Calculated properties

According to r2SCAN+rVV10, a free-standing ($\bar{1}$01) slab of monoclinic (P21/c) Hf$_{0.5}$Zr$_{0.5}$O$_2$ with 7 cation layers (plane-by-plane Hf/Zr ordering, uncovered surfaces) (remark: not checked against measurements; the k-mesh can miss a band edge) has a mean IE of the two faces of 6.75 eV, an EA (average of both surfaces) of 2.27 eV and a calculated energy band gap (counting any surface states) of 4.48 eV.

At the one-shot HSE06 on r2SCAN+rVV10 orbitals and geometries level, a free-standing (011) slab of monoclinic (P21/c) ZrO$_2$ with 8 cation layers (relaxed in-plane lattice parameters, as-cut surface areas, clean surfaces) (remark: this method missed its lab check; the k-mesh can miss a band edge) shows a depth of the bulk valence band maximum below the average of the two surface vacuum levels of 7.19 eV.

According to one-shot HSE06 on r2SCAN+rVV10 orbitals and geometries, an unsupported 6-cation-layer (100) slab cleaved from ferroelectric o-HfO$_2$ (Pca21) (P ∥ c, 1 H$_2$O(ads) per face, 25 Å² cell) (remark: this method missed its lab check; sensitive to the arrangement of H; the k-mesh can miss a band edge) has a depth of the bulk valence band maximum below the average of the two surface vacuum levels of 7.98 eV.

At the r2SCAN+rVV10 level, a free-standing (110) film of 8 cation layers cut from zinc blende (F-43m) AlN (indexed on a 4.4 × 4.4 × 4.4 Å cell, bare) (remark: the same calculation in HSE06 missed its lab check; the k-mesh can miss a band edge) shows a depth of the bulk valence band maximum below the average of the two surface vacuum levels of 6.47 eV.

According to one-shot HSE06 on r2SCAN+rVV10 orbitals and geometries, a free-standing (001) film of 6 cation layers cut from anatase (I41/amd) TiO2 (2×2 cell, with 6 H2O taken up on each face per 57 Å² cell) (remark: this method missed its lab check; some molecules are loosely bound and turn easily; sensitive to the arrangement of H; the k-mesh can miss a band edge) has an ionization energy (IE) from the bulk VBM to the higher of the two faces' vacuum levels of 7.02 eV and a bulk-referenced ionization potential on the side with the lower vacuum level of 6.96 eV.